Calculated properties

Crystal; Space group; Theory; Remark; Bulk modulus B0 [GPa]
MoCu3Al2; P4/mmm, no. 123; PET-OMat-S (machine-learned potential); -; 146
Li4CuNBrCl; Imm2, no. 44; PBEsol; -; 38
Zr2Ta2SiGe; Imma, no. 74; HSE06; -; 166
Li2Ga2Se3S; C2; SevenNet-l3i5+D3(BJ) (machine-learned potential); -; 40
ordered ZnSe0.25Te0.75; Cmmm, no. 65; PET-OMat-S (machine-learned potential); -; 51
Nb3VAu4; I4/mmm; HSE06; -; 167
In4NP2Sb; P3m1, no. 156; PET-OMat-S (machine-learned potential); -; 54
BaInPdCd; R3m; MACE-MPA-0 (machine-learned potential); -; 33
Mn2Pt3; I4/mmm, no. 139; r2SCAN; not the ground state; 192
Y6Cu2AlIn3; I4mm, no. 107; PBEsol; -; 69
Cu6MgAl; P-6m2, no. 187; PBEsol; -; 133
TaNbTi; Imma, no. 74; MACE-MPA-0 (machine-learned potential); -; 150